DFT results

GGA-PBE run on (100)-oriented AsIn3P2 surface (I-4m2), 4.3 Å thick film finished: IP = 5.23 eV
HSEsol run on MoWSe6 (P4cc) (remark: doubtful: the step to a band edge, which was taken from another method's bands, may not hold here) finished: theoretical band-gap energy = 0.69 eV